DFT results

* BaCuP in P6_3/mmc, #194, +1% [0001] uniaxial strain, lateral dimensions fixed: LDA mean nearest-neighbour distance 2.675 angstrom, shortest Ba–X distance (X in the first shell) 3.304 angstrom, d_max from Ba to its first coordination shell 3.304 angstrom
* LiGaSSe in P-6m2, #187, cell parameters taken from InGaSSe: PBE+D3(BJ) mean nearest-neighbour distance 2.427 angstrom, ⟨dNN⟩ (Li site, 4-fold coordination) 2.712 angstrom
* Pb4SnS5 in Immm, #71, shear strain of +4.5% between the [100] and [001] directions: r2SCAN mean nearest-neighbour distance 2.891 angstrom, shortest Pb–X distance (X in the first shell) 2.902 angstrom, d_max from Pb to its first coordination shell 3.078 angstrom
* Sb6TeSe5 in P3m1, #156, cell parameters taken from Bi6TeSe5: PBE+D3(BJ) mean nearest-neighbour distance 2.924 angstrom, average Sb-site bond length (first coordination sphere) 3.003 angstrom
* Ag2CO3 in C2/m, #12, cell parameters taken from Na2CO3: PBE mean nearest-neighbour distance 1.677 angstrom, average Ag-site bond length (first coordination sphere) 2.534 angstrom
* K5AgS3 in P-62m, #189, (0001)-plane biaxial strain: +3%, cell clamped out of plane: PBEsol mean nearest-neighbour distance 2.890 angstrom, shortest K–X distance (X in the first shell) 3.124 angstrom, d_max from K to its first coordination shell 3.338 angstrom
* GaB12C2 in R-3m, #166, +2.4% [0001] uniaxial strain, lateral dimensions fixed: PBEsol mean nearest-neighbour distance 1.700 angstrom, shortest B–X distance (X in the first shell) 1.584 angstrom, d_max from B to its first coordination shell 1.894 angstrom
* TiSSe, two-dimensional structure: PBEsol mean nearest-neighbour distance 2.461 angstrom, vertical distance between the top and bottom atoms 3.114 angstrom, cell parameter a 3.360 angstrom, ⟨dNN⟩ (Ti site, 6-fold coordination) 2.490 angstrom
* Pb2CaTa3O9 in P4/mmm, +1% biaxial strain in the (001) plane, other dimensions held: PBEsol mean nearest-neighbour distance 2.174 angstrom, shortest O–X distance (X in the first shell) 1.973 angstrom, d_max from O to its first coordination shell 2.042 angstrom
* TaCd3 in Pm-3m, #221, (001)-plane biaxial strain: +1%, cell clamped out of plane: r2SCAN mean nearest-neighbour distance 3.030 angstrom, shortest Cd–X distance (X in the first shell) 3.030 angstrom, d_max from Cd to its first coordination shell 3.045 angstrom
* Al2SeS, two-dimensional structure, cell parameters taken from Ga2SeS: PBEsol mean nearest-neighbour distance 2.354 angstrom, vertical distance between the top and bottom atoms 4.995 angstrom, ⟨dNN⟩ (Al site, 4-fold coordination) 2.435 angstrom
* cubic perovskite AgNbO3, cell parameters taken from NaNbO3: r2SCAN mean nearest-neighbour distance 2.137 angstrom, ⟨dNN⟩ (Ag site, 12-fold coordination) 2.791 angstrom
* Sn2WMoS8 in Pmm2, #25, +3% [100] uniaxial strain, lateral dimensions fixed: PBE+D3(BJ) (remark: doubtful: a control may not isolate what it is meant to, or may not be quite as described) mean nearest-neighbour distance 2.440 angstrom, shortest Mo–X distance (X in the first shell) 2.352 angstrom, d_max from Mo to its first coordination shell 2.450 angstrom
* CdMg3O4 in Cm, #8, shear strain of +3.6% between the [010] and [001] directions: PBE mean nearest-neighbour distance 2.015 angstrom, shortest O–X distance (X in the first shell) 1.962 angstrom, d_max from O to its first coordination shell 2.211 angstrom
* RbInH4 in I-4m2, #119, cell parameters taken from RbGaH4: PBEsol (remark: doubtful) mean nearest-neighbour distance 1.940 angstrom, ⟨dNN⟩ (In site, 4-fold coordination) 1.760 angstrom
* InGaSb2 in P3m1, -3% biaxial strain in the (10-10) plane, other dimensions held: PBEsol mean nearest-neighbour distance 2.640 angstrom, shortest Ga–X distance (X in the first shell) 2.598 angstrom, d_max from Ga to its first coordination shell 2.662 angstrom